crystal & system & theory & remark & result \\
\hline
R3m InGaZnO₄ with 25% of the Zn atoms replaced by Y (3.1×10²¹ cm⁻³) & crystal with separate Ga and Zn layers, neutral dopants in a periodic supercell, undoped r2SCAN lattice parameters, without SOC & LAK on r2SCAN geometries & the same calculation in HSE06 missed its lab check & computed change in E_g on adding as many electrons to the undoped host in jellium 0.034 eV; increase in the absorption threshold energy on adding the same number of electrons to the undoped host in jellium 2.003 eV; optical mass m_opt with the donors replaced by host atoms and jellium at the same free-electron count 0.644 mₑ; bare plasma energy of the jellium-doped host at the same electron density 2.56 eV \\
F-43m GaAs host with silicon incorporated at 3.12% of the arsenic lattice positions (6.9×10²⁰ cm⁻³) & periodic charge-neutral doping, pristine r2SCAN lattice constants, SOC not included & r²SCAN & the same calculation in HSE06 missed its lab check & computed band gap change of the undoped host at the same hole concentration in a jellium background 0.006 eV; absorption-edge blueshift for the pristine host with as many holes and a uniform compensating background 0.422 eV; Drude effective mass of the pure host with as many valence-band holes on a homogeneous negative background 0.411 mₑ; unscreened plasma frequency ħω_p (undoped host, same hole density, compensating jellium) 1.52 eV \\
4H-SiC:N (P63mc, [N] = 1.3×10²¹ cm⁻³, 2.78% of C sites) & periodically repeated neutral dopants, h site coordinated by 4 Si, r2SCAN lattice constants of the pristine host, site symmetry 3m, no SOC & HSE06 on r2SCAN geometries & this method missed its lab check; another form is close in energy, and other methods may prefer it & computed change in E_g on adding as many electrons to the undoped host in jellium -0.046 eV; optical mass m_opt with the donors replaced by host atoms and jellium at the same free-electron count 0.427 mₑ; bare plasma energy of the jellium-doped host at the same electron density 2.08 eV \\
F-43m InP host with carbon incorporated at 3.7% of the phosphorus lattice positions (7.3×10²⁰ cm⁻³) & periodically repeated neutral impurity, at the pure host's r2SCAN+rVV10 lattice constants, SOC not included & r²SCAN & the same calculation in HSE06 missed its lab check & computed band gap change of the undoped host at the same hole concentration in a jellium background 0.014 eV; absorption-edge blueshift for the pristine host with as many holes and a uniform compensating background 0.373 eV; Drude effective mass of the pure host with as many valence-band holes on a homogeneous negative background 0.520 mₑ; unscreened plasma frequency ħω_p (undoped host, same hole density, compensating jellium) 1.39 eV \\
ZnO (space group P63mc) doped with 2.6×10²¹ cm⁻³ Sb (6.25% of the Zn sublattice) & periodic array of neutral dopants, at the undoped r2SCAN lattice, site symmetry 1, no spin-orbit coupling & r²SCAN & the same calculation in HSE06 missed its lab check; another form is close in energy, and other methods may prefer it & computed change in E_g on adding as many electrons to the undoped host in jellium -0.057 eV; increase in the absorption threshold energy on adding the same number of electrons to the undoped host in jellium 1.958 eV; optical mass m_opt with the donors replaced by host atoms and jellium at the same free-electron count 0.583 mₑ; bare plasma energy of the jellium-doped host at the same electron density 2.50 eV \\
SnO2 (P42/mnm) with P on 6.25% of the Sn sites (1.7×10²¹ cm⁻³) & periodic array of neutral dopants, at the undoped r2SCAN lattice, no spin-orbit coupling & HSE06 on r2SCAN geometries & this method missed its lab check & computed change in E_g on adding as many electrons to the undoped host in jellium -0.156 eV; increase in the absorption threshold energy on adding the same number of electrons to the undoped host in jellium 1.752 eV; optical mass m_opt with the donors replaced by host atoms and jellium at the same free-electron count 0.418 mₑ; bare plasma energy of the jellium-doped host at the same electron density 2.38 eV \\
GaAs (F-43m) with Si on 3.7% of the As sites (8.1×10²⁰ cm⁻³) & periodic array of neutral dopants, at the undoped r2SCAN lattice, no spin-orbit coupling & LAK on r2SCAN geometries & the same calculation in HSE06 missed its lab check & computed band gap change of the undoped host at the same hole concentration in a jellium background 0.000 eV; absorption-edge blueshift for the pristine host with as many holes and a uniform compensating background 0.453 eV; Drude effective mass of the pure host with as many valence-band holes on a homogeneous negative background 0.433 mₑ; unscreened plasma frequency ħω_p (undoped host, same hole density, compensating jellium) 1.61 eV \\
4H-SiC (P63mc) with B on 2.08% of the Si sites (1.0×10²¹ cm⁻³) & periodic array of neutral dopants, site beside 4 C (hexagonal), at the undoped r2SCAN lattice, site symmetry 3m, no spin-orbit coupling & LAK on r2SCAN geometries & the same calculation in HSE06 missed its lab check; another form is close in energy, and other methods may prefer it & computed band gap change of the undoped host at the same hole concentration in a jellium background 0.026 eV; Drude effective mass of the pure host with as many valence-band holes on a homogeneous negative background 1.07 mₑ; unscreened plasma frequency ħω_p (undoped host, same hole density, compensating jellium) 1.14 eV \\
aluminum-doped Si₃Ge (P-4m2) with [Al_Si] = 1.5×10²¹ cm⁻³ (4.17% of that sublattice) & ordered alloy, periodic array of neutral dopants, site beside 2 Si and 2 Ge, at the undoped r2SCAN lattice, site symmetry mm2, no spin-orbit coupling & TASK on r2SCAN geometries & the same calculation in HSE06 missed its lab check; another form is close in energy, and other methods may prefer it & computed band gap change of the undoped host at the same hole concentration in a jellium background 0.034 eV; Drude effective mass of the pure host with as many valence-band holes on a homogeneous negative background 0.345 mₑ; unscreened plasma frequency ħω_p (undoped host, same hole density, compensating jellium) 2.45 eV \\
F-43m SiGe host with gallium incorporated at 3.7% of the silicon lattice positions (8.7×10²⁰ cm⁻³) & atomically ordered alloy, neutral dopants on a regular lattice, r2SCAN cell of the dopant-free crystal, SOC off & TASK on r2SCAN geometries & the same calculation in HSE06 missed its lab check & computed band gap change of the undoped host at the same hole concentration in a jellium background 0.021 eV; Drude effective mass of the pure host with as many valence-band holes on a homogeneous negative background 0.302 mₑ; unscreened plasma frequency ħω_p (undoped host, same hole density, compensating jellium) 1.99 eV \\
3C-SiC:Sb (F-43m, [Sb] = 1.5×10²¹ cm⁻³, 3.12% of Si sites) & periodic charge-neutral doping, pristine r2SCAN lattice constants, SOC not included & LAK on r2SCAN geometries & the same calculation in HSE06 missed its lab check & computed change in E_g on adding as many electrons to the undoped host in jellium -0.051 eV; optical mass m_opt with the donors replaced by host atoms and jellium at the same free-electron count 0.377 mₑ; bare plasma energy of the jellium-doped host at the same electron density 2.35 eV \\
Ge-substituted R3m InGaZnO₄ (In-site fraction 6.25%, dopant density 7.7×10²⁰ cm⁻³) & crystal with separate Ga and Zn layers, neutral dopants in a periodic supercell, undoped r2SCAN lattice parameters, without SOC & LAK on r2SCAN geometries & the same calculation in HSE06 missed its lab check & computed change in E_g on adding as many electrons to the undoped host in jellium 0.010 eV; increase in the absorption threshold energy on adding the same number of electrons to the undoped host in jellium 0.990 eV; optical mass m_opt with the donors replaced by host atoms and jellium at the same free-electron count 0.393 mₑ; bare plasma energy of the jellium-doped host at the same electron density 1.64 eV \\